First-principles data

compound	system	theory	remark	core-level W 4f7/2 binding energy (from the Fermi level, calibrated to one measured line) [eV]	core-level W 4f7/2 binding-energy shift (relative to the substrate's own line) [eV]	initial-state part of the W 4f7/2 shift (relative to the substrate's own line) [eV]	final-state (screening) part of the W 4f7/2 shift (relative to the substrate's own line) [eV]
clean (110) surface of tungsten	surface W atom (bonded to H and 10 W, and to Si of the adsorbate; level with the adsorbate-free surface's top heavy atom) beside reacted SiH2I2 (split into SiH2 (on W) and 2 × I (on W)), surface coverage 0.88 nm⁻²	r2SCAN ΔSCF on r2SCAN+rVV10 geometries	its lab check passed, but had no case like this; other products may be lower	31.09	-0.31	-0.26	-0.05